Relaxed structures from a DFT study of interstitial Li at the Ga core of the 30° Shockley partial in GaAs (F-43m)

They can include metastable forms and reference structures, such as a clean host or a free molecule. Learned potentials proposed many of the starting structures, and made any amorphous part.

The defect in the perfect supercell (As288Ga288Li), relaxed in r2SCAN:
577
Lattice="20.8284 -19.6372 0 20.8284 19.6372 0 0 0 16.0337" pbc="T T T"
As 20.829 -17.183 0
Ga 23.144 -16.367 0
As 16.203 -13.906 -0.001
As 23.14 -13.914 -0.001
Ga 18.517 -13.09 0
Ga 25.453 -13.101 0
As 11.572 -10.637 -0.001
As 18.514 -10.637 -0.001
As 25.446 -10.646 -0.001
Ga 27.761 -9.851 0.001
Ga 13.886 -9.819 0
Ga 20.827 -9.819 0
As 13.886 -7.365 -0.001
As 20.825 -7.365 -0.001
As 27.692 -7.391 -0.001
Ga 29.958 -6.586 0.003
Ga 9.259 -6.546 0
Ga 16.198 -6.546 0
Ga 23.135 -6.544 0
Li 32.395 -5.724 0.002
As 9.259 -4.092 -0.001
As 16.199 -4.092 -0.001
As 23.138 -4.091 -0.001
As 30.088 -4.091 -0.001
As 37.039 -4.088 -0.001
Ga 4.633 -3.273 0
Ga 11.572 -3.274 0
Ga 18.512 -3.273 0
Ga 25.448 -3.269 0
Ga 32.4 -3.137 0.004
As 4.631 -0.819 0
As 11.572 -0.819 -0.001
As 18.513 -0.819 -0.001
As 25.453 -0.816 -0.001
As 39.346 -0.816 0
As 32.4 -0.733 -0.001
Ga 0.006 0.001 0
Ga 6.945 -0.002 0
Ga 13.885 -0.002 0
Ga 20.825 0 0
Ga 27.764 0.005 0
Ga 34.742 0.021 0.001
As 6.943 2.453 0
As 13.886 2.453 0
As 20.828 2.454 -0.001
As 27.769 2.457 -0.001
As 34.719 2.469 -0.001
Ga 9.257 3.268 0
Ga 16.2 3.269 0
Ga 23.14 3.274 0
Ga 30.081 3.279 -0.001
Ga 37.036 3.281 0
As 9.256 5.724 0
As 16.202 5.724 0
As 23.143 5.728 -0.001
As 30.085 5.731 -0.001
Ga 11.571 6.531 0.001
Ga 18.516 6.543 0
Ga 25.457 6.547 -0.001
Ga 32.4 6.548 0
As 11.572 8.99 0.001
As 18.518 8.999 0.001
As 25.459 9 -0.001
Ga 13.881 9.805 0.003
Ga 20.833 9.818 0
Ga 27.772 9.82 0
As 13.884 12.276 -0.001
As 20.834 12.273 0.001
As 27.773 12.273 -0.001
Ga 16.211 13.1 0.004
Ga 23.149 13.092 0
As 23.147 15.546 0
Ga 18.529 16.37 0.001
Ga 19.674 -16.364 2.005
As 19.672 -13.911 2.004
As 26.614 -13.912 2.004
Ga 15.044 -13.09 2.005
Ga 21.985 -13.093 2.005
As 15.043 -10.637 2.003
As 21.983 -10.639 2.004
As 28.927 -10.64 2.008
Ga 10.415 -9.818 2.004
Ga 17.356 -9.819 2.004
Ga 24.295 -9.822 2.007
As 10.415 -7.364 2.003
As 17.355 -7.365 2.003
As 24.285 -7.367 2.007
As 31.243 -7.362 2.002
Ga 12.729 -6.546 2.004
Ga 19.667 -6.546 2.004
Ga 26.588 -6.539 2.027
As 5.788 -4.091 2.004
As 12.729 -4.092 2.004
As 19.669 -4.092 2.003
As 26.61 -4.088 2.002
As 33.556 -4.092 2.002
Ga 8.102 -3.274 2.004
Ga 15.042 -3.274 2.004
Ga 21.981 -3.271 2.005
Ga 28.922 -3.27 2.017
Ga 35.886 -3.268 1.999
As 1.16 -0.818 2.004
As 8.101 -0.819 2.004
As 15.043 -0.82 2.004
As 21.983 -0.818 2.003
As 28.924 -0.817 2.002
As 35.874 -0.816 2.007
Ga 3.475 0 2.005
Ga 10.415 -0.002 2.005
Ga 17.356 -0.002 2.004
Ga 24.295 0.003 2.004
Ga 31.227 0.021 2.028
Ga 38.193 0.002 2.006
As 3.473 2.454 2.004
As 10.415 2.453 2.004
As 17.357 2.453 2.004
As 24.298 2.456 2.003
As 31.24 2.468 2.007
As 38.187 2.455 2.004
Ga 5.787 3.27 2.005
Ga 12.729 3.268 2.005
Ga 19.67 3.272 2.004
Ga 26.611 3.275 2.004
Ga 33.558 3.278 2.007
As 12.729 5.724 2.006
As 19.672 5.726 2.004
As 26.614 5.728 2.003
As 33.558 5.73 2.004
Ga 8.1 6.538 2.006
Ga 15.043 6.539 2.004
Ga 21.986 6.545 2.004
Ga 28.927 6.548 2.004
As 15.048 8.998 2.004
As 21.988 9 2.004
As 28.929 9.001 2.003
Ga 10.414 9.806 2.002
Ga 17.363 9.815 2.006
Ga 24.302 9.819 2.004
As 17.363 12.271 2.003
As 24.303 12.273 2.004
Ga 19.68 13.093 2.004
Ga 26.617 13.092 2.004
As 19.677 15.546 2.005
Ga 21.992 16.366 2.005
Ga 33.62 -6.59 2.109
As 20.831 -17.182 4.008
Ga 23.145 -16.365 4.009
As 16.2 -13.91 4.008
As 23.143 -13.911 4.008
Ga 18.515 -13.092 4.009
Ga 25.456 -13.095 4.009
As 11.572 -10.636 4.008
As 18.513 -10.638 4.008
As 25.454 -10.639 4.009
Ga 13.886 -9.818 4.008
Ga 20.825 -9.82 4.009
Ga 27.766 -9.823 4.012
As 13.885 -7.365 4.008
As 20.822 -7.366 4.009
As 27.769 -7.367 4.01
Ga 9.259 -6.546 4.008
Ga 16.198 -6.546 4.008
Ga 23.132 -6.545 4.013
Ga 30.077 -6.538 4.017
As 9.258 -4.092 4.008
As 16.199 -4.092 4.008
As 23.14 -4.091 4.008
As 30.079 -4.088 4.016
As 37.03 -4.088 4.009
Ga 4.632 -3.273 4.009
Ga 11.572 -3.274 4.008
Ga 18.512 -3.274 4.008
Ga 25.451 -3.269 4.011
Ga 32.387 -3.268 4.016
As 4.631 -0.819 4.008
As 11.572 -0.82 4.008
As 18.513 -0.82 4.008
As 25.453 -0.816 4.008
As 32.402 -0.816 4.01
As 39.346 -0.816 4.01
Ga 0.005 0.001 4.009
Ga 6.945 -0.002 4.009
Ga 13.885 -0.003 4.009
Ga 20.825 0.001 4.008
Ga 27.765 0.003 4.011
Ga 34.717 0.005 4.012
As 6.944 2.453 4.008
As 13.886 2.452 4.008
As 20.828 2.454 4.007
As 27.77 2.456 4.007
As 34.715 2.457 4.008
Ga 9.257 3.268 4.009
Ga 16.199 3.269 4.008
Ga 23.14 3.274 4.008
Ga 30.081 3.282 4.013
Ga 37.031 3.275 4.009
As 9.257 5.724 4.01
As 16.201 5.725 4.008
As 23.143 5.728 4.008
As 30.085 5.733 4.009
Ga 11.569 6.539 4.009
Ga 18.515 6.543 4.008
Ga 25.457 6.547 4.008
Ga 32.4 6.548 4.009
As 11.569 8.999 4.01
As 18.518 8.998 4.009
As 25.459 9 4.008
Ga 13.89 9.787 4.015
Ga 20.833 9.818 4.009
Ga 27.772 9.819 4.008
As 20.832 12.273 4.008
As 27.773 12.273 4.008
Ga 16.234 13.098 4.016
Ga 23.148 13.092 4.008
As 23.146 15.546 4.009
Ga 18.521 16.368 4.009
As 13.926 12.247 4.072
Ga 19.674 -16.363 6.013
As 19.672 -13.91 6.012
As 26.614 -13.912 6.013
Ga 15.043 -13.091 6.013
Ga 21.985 -13.092 6.013
As 15.042 -10.638 6.012
As 21.984 -10.638 6.012
As 28.927 -10.64 6.013
Ga 10.415 -9.818 6.013
Ga 17.356 -9.819 6.013
Ga 24.296 -9.82 6.014
As 10.415 -7.364 6.012
As 17.355 -7.365 6.012
As 24.297 -7.365 6.011
As 31.239 -7.366 6.013
Ga 12.728 -6.546 6.013
Ga 19.667 -6.546 6.014
Ga 26.608 -6.544 6.015
Ga 33.545 -6.538 6.037
As 5.788 -4.091 6.012
As 12.729 -4.093 6.012
As 19.669 -4.092 6.012
As 26.609 -4.091 6.013
As 33.558 -4.087 6.013
Ga 8.102 -3.274 6.013
Ga 15.042 -3.274 6.013
Ga 21.981 -3.271 6.013
Ga 28.918 -3.267 6.021
Ga 35.874 -3.267 6.015
As 1.16 -0.818 6.013
As 8.101 -0.82 6.012
As 15.042 -0.82 6.012
As 21.983 -0.818 6.012
As 28.926 -0.815 6.013
As 35.874 -0.816 6.014
Ga 3.475 0 6.013
Ga 10.415 -0.003 6.013
Ga 17.356 -0.002 6.012
Ga 24.295 0.003 6.013
Ga 31.239 0.004 6.016
Ga 38.19 0.003 6.014
As 3.473 2.454 6.012
As 10.415 2.452 6.013
As 17.357 2.452 6.011
As 24.298 2.456 6.012
As 31.243 2.457 6.011
As 38.187 2.456 6.013
Ga 5.787 3.271 6.013
Ga 12.728 3.269 6.013
Ga 19.67 3.272 6.012
Ga 26.611 3.275 6.012
Ga 33.557 3.276 6.013
As 12.729 5.725 6.013
As 19.672 5.726 6.012
As 26.614 5.728 6.011
As 33.557 5.728 6.012
Ga 8.098 6.542 6.014
Ga 15.044 6.536 6.016
Ga 21.986 6.545 6.012
Ga 28.927 6.549 6.014
As 15.05 8.991 6.02
As 21.988 9 6.012
As 28.929 9.002 6.012
Ga 10.41 9.815 6.016
Ga 17.363 9.815 6.014
Ga 24.302 9.819 6.012
As 17.37 12.271 6.021
As 24.303 12.273 6.011
Ga 19.684 13.093 6.016
Ga 26.617 13.092 6.012
As 19.675 15.547 6.013
Ga 21.99 16.366 6.013
As 20.83 -17.182 8.017
Ga 23.144 -16.365 8.017
As 16.201 -13.909 8.016
As 23.143 -13.911 8.016
Ga 18.515 -13.091 8.017
Ga 25.456 -13.094 8.017
As 11.572 -10.637 8.016
As 18.514 -10.638 8.016
As 25.455 -10.639 8.016
Ga 13.885 -9.819 8.017
Ga 20.826 -9.819 8.017
Ga 27.766 -9.821 8.017
As 13.885 -7.365 8.016
As 20.827 -7.365 8.016
As 27.767 -7.366 8.016
Ga 9.258 -6.546 8.017
Ga 16.198 -6.546 8.017
Ga 23.139 -6.545 8.017
Ga 30.076 -6.544 8.018
As 9.259 -4.092 8.016
As 16.199 -4.093 8.016
As 23.139 -4.092 8.016
As 30.083 -4.09 8.017
As 37.032 -4.089 8.016
Ga 4.632 -3.272 8.017
Ga 11.572 -3.274 8.017
Ga 18.512 -3.273 8.017
Ga 25.449 -3.27 8.017
Ga 32.394 -3.266 8.018
As 4.631 -0.819 8.017
As 11.572 -0.82 8.016
As 18.513 -0.819 8.016
As 25.454 -0.817 8.016
As 32.401 -0.815 8.017
As 39.346 -0.817 8.017
Ga 0.004 0.002 8.017
Ga 6.945 -0.002 8.017
Ga 13.885 -0.002 8.017
Ga 20.825 0.001 8.016
Ga 27.765 0.005 8.016
Ga 34.715 0.005 8.018
As 6.944 2.453 8.017
As 13.886 2.453 8.016
As 20.827 2.455 8.016
As 27.77 2.457 8.015
As 34.715 2.457 8.016
Ga 9.257 3.269 8.017
Ga 16.2 3.266 8.017
Ga 23.14 3.274 8.016
Ga 30.084 3.275 8.016
Ga 37.03 3.275 8.017
As 9.257 5.725 8.017
As 16.203 5.72 8.017
As 23.142 5.728 8.016
As 30.086 5.728 8.015
Ga 11.57 6.54 8.018
Ga 18.516 6.543 8.017
Ga 25.456 6.547 8.016
Ga 32.4 6.547 8.016
As 11.571 8.997 8.017
As 18.519 8.998 8.017
As 25.458 9 8.016
Ga 13.884 9.812 8.019
Ga 20.833 9.818 8.017
Ga 27.772 9.82 8.017
As 13.892 12.269 8.018
As 20.838 12.273 8.017
As 27.773 12.274 8.016
Ga 16.206 13.096 8.019
Ga 23.151 13.093 8.017
As 23.146 15.546 8.017
Ga 18.52 16.368 8.017
Ga 19.674 -16.363 10.021
As 19.672 -13.91 10.02
As 26.614 -13.911 10.02
Ga 15.043 -13.091 10.02
Ga 21.986 -13.092 10.021
As 15.043 -10.637 10.02
As 21.984 -10.638 10.02
As 28.926 -10.639 10.02
Ga 10.415 -9.818 10.021
Ga 17.356 -9.819 10.02
Ga 24.297 -9.819 10.02
As 10.415 -7.364 10.02
As 17.355 -7.365 10.02
As 24.297 -7.365 10.02
As 31.239 -7.366 10.021
Ga 12.729 -6.546 10.021
Ga 19.667 -6.546 10.019
Ga 26.608 -6.544 10.019
Ga 33.545 -6.537 10.001
As 5.789 -4.091 10.021
As 12.729 -4.092 10.02
As 19.669 -4.092 10.02
As 26.609 -4.09 10.02
As 33.559 -4.087 10.022
Ga 8.102 -3.273 10.021
Ga 15.042 -3.274 10.021
Ga 21.981 -3.271 10.021
Ga 28.918 -3.265 10.014
Ga 35.875 -3.268 10.019
As 1.16 -0.818 10.021
As 8.102 -0.819 10.021
As 15.043 -0.82 10.02
As 21.983 -0.818 10.02
As 28.925 -0.814 10.019
As 35.874 -0.816 10.02
Ga 3.475 0 10.021
Ga 10.415 -0.002 10.021
Ga 17.356 -0.002 10.021
Ga 24.294 0.003 10.019
Ga 31.238 0.005 10.018
Ga 38.189 0.003 10.021
As 3.473 2.454 10.021
As 10.415 2.453 10.021
As 17.357 2.452 10.021
As 24.298 2.456 10.02
As 31.242 2.457 10.02
As 38.187 2.456 10.02
Ga 5.787 3.271 10.021
Ga 12.728 3.269 10.021
Ga 19.67 3.272 10.021
Ga 26.611 3.275 10.02
Ga 33.556 3.276 10.02
As 12.729 5.725 10.021
As 19.672 5.726 10.021
As 26.614 5.728 10.02
As 33.557 5.728 10.02
Ga 8.098 6.542 10.02
Ga 15.045 6.536 10.02
Ga 21.986 6.546 10.021
Ga 28.927 6.549 10.019
As 15.05 8.991 10.016
As 21.988 9 10.021
As 28.929 9.002 10.019
Ga 10.409 9.815 10.019
Ga 17.363 9.816 10.022
Ga 24.302 9.819 10.021
As 17.369 12.271 10.016
As 24.304 12.273 10.022
Ga 19.683 13.094 10.02
Ga 26.617 13.092 10.022
As 19.675 15.547 10.021
Ga 21.991 16.366 10.022
As 20.831 -17.182 12.025
Ga 23.145 -16.365 12.025
As 16.2 -13.909 12.024
As 23.143 -13.911 12.025
Ga 18.514 -13.091 12.025
Ga 25.457 -13.094 12.025
As 11.572 -10.636 12.024
As 18.513 -10.638 12.024
As 25.455 -10.639 12.024
Ga 13.886 -9.818 12.025
Ga 20.826 -9.82 12.024
Ga 27.767 -9.822 12.022
As 13.886 -7.365 12.024
As 20.822 -7.366 12.023
As 27.77 -7.366 12.023
Ga 9.259 -6.546 12.025
Ga 16.199 -6.546 12.025
Ga 23.132 -6.545 12.02
Ga 30.077 -6.535 12.018
As 9.259 -4.092 12.025
As 16.199 -4.092 12.024
As 23.139 -4.091 12.024
As 30.08 -4.086 12.018
As 37.031 -4.086 12.025
Ga 4.633 -3.272 12.025
Ga 11.572 -3.274 12.025
Ga 18.512 -3.274 12.025
Ga 25.45 -3.268 12.022
Ga 32.388 -3.267 12.019
As 4.631 -0.819 12.025
As 11.572 -0.82 12.025
As 18.513 -0.82 12.025
As 25.453 -0.816 12.024
As 32.401 -0.815 12.022
As 39.347 -0.816 12.024
Ga 0.005 0.002 12.025
Ga 6.945 -0.002 12.026
Ga 13.886 -0.002 12.025
Ga 20.825 0.001 12.025
Ga 27.764 0.004 12.022
Ga 34.716 0.006 12.022
As 6.944 2.453 12.025
As 13.886 2.453 12.024
As 20.828 2.454 12.024
As 27.77 2.457 12.024
As 34.715 2.457 12.023
Ga 9.257 3.268 12.025
Ga 16.2 3.27 12.026
Ga 23.14 3.274 12.025
Ga 30.081 3.282 12.02
Ga 37.031 3.275 12.024
As 9.256 5.724 12.024
As 16.201 5.726 12.026
As 23.143 5.728 12.024
As 30.085 5.733 12.023
Ga 11.569 6.538 12.026
Ga 18.515 6.543 12.026
Ga 25.457 6.547 12.025
Ga 32.4 6.548 12.024
As 11.568 8.998 12.024
As 18.518 8.999 12.026
As 25.459 9.001 12.024
Ga 13.889 9.786 12.022
Ga 20.833 9.819 12.025
Ga 27.773 9.82 12.025
As 13.926 12.247 11.964
As 20.832 12.273 12.026
As 27.774 12.273 12.025
Ga 16.233 13.101 12.023
Ga 23.147 13.092 12.026
As 23.147 15.546 12.024
Ga 18.522 16.369 12.027
Ga 33.613 -6.586 13.924
Ga 19.674 -16.364 14.029
As 19.671 -13.911 14.028
As 26.614 -13.911 14.029
Ga 15.044 -13.09 14.029
Ga 21.985 -13.093 14.029
As 15.043 -10.637 14.028
As 21.983 -10.639 14.028
As 28.928 -10.639 14.027
Ga 10.415 -9.818 14.029
Ga 17.357 -9.819 14.029
Ga 24.295 -9.822 14.027
As 10.416 -7.364 14.029
As 17.355 -7.365 14.029
As 24.285 -7.367 14.025
As 31.241 -7.361 14.033
Ga 12.729 -6.546 14.029
Ga 19.668 -6.546 14.029
Ga 26.588 -6.538 14.006
As 5.788 -4.091 14.029
As 12.729 -4.092 14.029
As 19.669 -4.092 14.029
As 26.61 -4.087 14.029
As 33.555 -4.09 14.034
Ga 8.102 -3.273 14.03
Ga 15.042 -3.274 14.029
Ga 21.981 -3.271 14.029
Ga 28.921 -3.269 14.018
Ga 35.884 -3.269 14.035
As 1.161 -0.818 14.029
As 8.102 -0.819 14.029
As 15.043 -0.82 14.029
As 21.983 -0.818 14.029
As 28.923 -0.816 14.029
As 35.873 -0.817 14.026
Ga 3.475 0 14.03
Ga 10.415 -0.002 14.03
Ga 17.356 -0.002 14.029
Ga 24.295 0.003 14.029
Ga 31.226 0.021 14.006
Ga 38.192 0.003 14.029
As 3.473 2.454 14.029
As 10.415 2.453 14.029
As 17.357 2.453 14.029
As 24.298 2.456 14.028
As 31.24 2.468 14.025
As 38.187 2.455 14.028
Ga 5.787 3.271 14.03
Ga 12.729 3.268 14.029
Ga 19.67 3.272 14.029
Ga 26.611 3.276 14.028
Ga 33.558 3.278 14.026
As 12.73 5.724 14.029
As 19.673 5.727 14.029
As 26.614 5.729 14.028
As 33.558 5.73 14.028
Ga 8.1 6.539 14.029
Ga 15.044 6.54 14.032
Ga 21.987 6.546 14.029
Ga 28.927 6.549 14.028
As 15.047 8.999 14.033
As 21.988 9 14.029
As 28.929 9.002 14.028
Ga 10.416 9.804 14.034
Ga 17.363 9.816 14.031
Ga 24.302 9.819 14.029
As 17.362 12.272 14.034
As 24.303 12.273 14.029
Ga 19.679 13.094 14.033
Ga 26.617 13.092 14.029
As 19.677 15.547 14.029
Ga 21.993 16.366 14.029
